First-principles data

Hf₃Co₂Zn₃ [P31m, #157], neutral Zn vacancy, 24-atom supercell | r2SCAN | average outward relaxation of the first-neighbor shell around the defect 0.028 Å | maximum displacement of a host atom from its unrelaxed position 0.140 Å
NbAu₂ [I4/mmm, #139], neutral Au vacancy, 27-atom supercell | PBEsol+SOC | mean density of states in a window of roughly ±0.4 eV centred on E_F 0.707 states/eV per atom
Zr₂TaSi₂(100) [P4/mbm, #127], thickness t = 6.8 Å | PET-OMAD-S (machine-learned potential) | surface energy per unit area 2.5 J/m^2
MgTiFe4 [F-43m], neutral Fe vacancy, 24-atom cell, from the pure elements | r2SCAN (remark: doubtful) | formation energy E_f 1.8 eV